Simulation summary

Q: What does DD-PBE0 on r2SCAN+rVV10 geometries give for TiO₂:Ga,Sb (rutile, 1 Ga_Ti + 1 Sb_Ti in 16 f.u.) (minimum-energy configuration among those tried, full stress relaxation, space group 42 (Fmm2)) (remark: not checked against measurements)?
A: The calculated band gap is 3.04 eV.

Q: What does DD-PBE0 on r2SCAN+rVV10 geometries give for (La, Li) co-doped rutile TiO₂ (1 Ti-site La and 1 interstitial Li in 16 f.u.) (lowest-energy config. found, stress σ = 0, s.g. P1) (remark: not checked against measurements; the rutile cell is partly reconstructed; the rutile cell can't hold a distortion that may lower it)?
A: The calculated band gap is 3.32 eV.

Task: estimate the DFT (r2SCAN) result for ZrO₂:(Y,Mo) in the polar Pca2₁ phase, on 6.25% and 3.12% of cation sites respectively (unstressed, disorder represented by a single Zr₂₉Y₂MoO₆₄ quasirandom cell) (remark: not checked against measurements).
Answer: calculated band gap (counting any defect levels) 2.25 eV

Task: estimate the HSE06 on r2SCAN+rVV10 geometries result for AlN with 8.33% cation-site Y doping in the layered-hexagonal (h-BN-type) phase, layers held planar (epitaxially strained to the (0001) plane of the wurtzite phase at +2% biaxial strain, single Al₄₄Y₄N₄₈ SQS) (remark: this method missed its lab check).
Answer: calculated band gap (counting any defect levels) 3.85 eV

Q: What does HSE06 on r2SCAN+rVV10 geometries give for vacancy-compensated Pr-doped Hf₀.₅Zr₀.₅O₂ (monoclinic, P21/c) with 6.25% Pr on cation sites and 1.56% vacancies on O sites (unstressed, disorder represented by a single Hf₁₅Zr₁₅Pr₂O₆₃ quasirandom cell) (remark: not checked against measurements; 4f levels left out)?
A: The calculated band gap (counting any defect levels) is 5.16 eV.

Q: What does HSE06 on r2SCAN+rVV10 geometries give for a perovskite-type SrTiO₃/SrZrO₃ superlattice with (001) interfaces (1 then 3 cation planes per repeat, zero-stress cell, Pc (No. 7)) (remark: not checked against measurements)?
A: The calculated band gap is 4.54 eV.

Task: estimate the HSE06 on r2SCAN+rVV10 geometries result for antipolar orthorhombic (Pbca) ZrO₂ doped with 6.25 cat.% Mg, charge-compensated by oxygen vacancies on 3.12% of the O sites (ε_xx = ε_yy = -2% referred to the polar phase's (111) plane, this phase's own lowest-energy orientation, one SQS realization, Zr₃₀Mg₂O₆₂) (remark: not checked against measurements).
Answer: calculated band gap (counting any defect levels) 5.28 eV

Q: What does HSE06 on r2SCAN+rVV10 geometries give for wurtzite GaN with Sr on 4.17% of the cation sites and Sn on 4.17% of the cation sites (stress-free, one quasi-random Ga44Sr2Sn2N48 cell, uniform polarization reversal through the layered hexagonal structure)?
A: The calculated band gap (at the transition state) is 2.37 eV.

Q: What does r2SCAN+rVV10 give for layered hexagonal Zn₀.₆₇Mg₀.₃₃O, held flat, with Zr substituted on 4.17% of cation sites and 4.17% of cation sites left vacant for charge compensation (unstressed, disorder represented by a single Zn₂₈Mg₁₆Zr₂O₄₈ quasirandom cell) (remark: the same calculation in HSE06 missed its lab check)?
A: The calculated band gap (counting any defect levels) is 2.05 eV.

Q: What does HSE06 on r2SCAN+rVV10 geometries give for rock salt ZnO with Mn on 33.3% of the cation sites (stress-free, one quasi-random Zn32Mn16O48 cell) (remark: this method missed its lab check; a structure has almost no gap, so the k-mesh may be too coarse)?
A: The calculated band gap (counting any defect levels) is 0.93 eV.

Q: What does HSE06 on r2SCAN+rVV10 geometries give for anion-doped polar o-Hf₀.₅Zr₀.₅O₂ with 3.12% of the anion sites occupied by N and 1.56% of the O sites vacant as charge compensation ((111)-oriented film at +2% epitaxial strain, biaxial, one Hf₁₆Zr₁₆O₆₁N₂ special quasirandom structure, uniform switching through the Pbcm phase, oxygen ions passing through the cation planes)?
A: The calculated band gap (at the transition state) is 4.10 eV.

Q: What does DFT (LDA) give for Al/P co-doped tetragonal Hf₀.₅Zr₀.₅O₂ (P42/nmc) with 6.25% Al and 6.25% P on the cation sites (unstressed, disorder represented by a single Hf₁₄Zr₁₄Al₂P₂O₆₄ quasirandom cell) (remark: not checked against measurements; the tetragonal cell is distorted, and is tetragonal only on average)?
A: The calculated band gap (counting any defect levels) is 4.07 eV.

Q: What does HSE06 on r2SCAN+rVV10 geometries give for magnesium and molybdenum co-doped ZrO₂, antipolar orthorhombic phase (Pbca), at 3.12% and 3.12% of cation sites, respectively (unstressed, disorder represented by a single Zr₃₀MgMoO₆₄ quasirandom cell) (remark: not checked against measurements)?
A: The calculated band gap (counting any defect levels) is 3.19 eV.

Task: estimate the HSE06 on r2SCAN+rVV10 geometries result for Zn₀.₆₇Mg₀.₃₃O (wurtzite), Sr content 4.17% of cation sites (unstressed, disorder represented by a single Zn₃₀Mg₁₆Sr₂O₄₈ quasirandom cell) (remark: this method missed its lab check).
Answer: calculated band gap (counting any defect levels) 3.39 eV

Task: estimate the HSE06 on r2SCAN+rVV10 geometries result for ZrO₂:(Y,V) in the polar Pca2₁ phase, on 3.12% and 3.12% of cation sites respectively (σ = 0, Zr₃₀YVO₆₄ SQS (one configuration), homogeneous P reversal through Pbcm, O anions traversing the metal planes).
Answer: calculated band gap (at the transition state) 3.22 eV

Q: What does HSE06 on r2SCAN+rVV10 geometries give for antipolar orthorhombic (Pbca) HfO₂ doped with 12.5 cat.% Gd, charge-compensated by oxygen vacancies on 3.12% of the O sites (ε_xx = ε_yy = 0% referred to the polar phase's (111) plane, this phase's own lowest-energy orientation, one SQS realization, Hf₂₈Gd₄O₆₂) (remark: not checked against measurements; 4f levels left out)?
A: The calculated band gap (counting any defect levels) is 5.44 eV.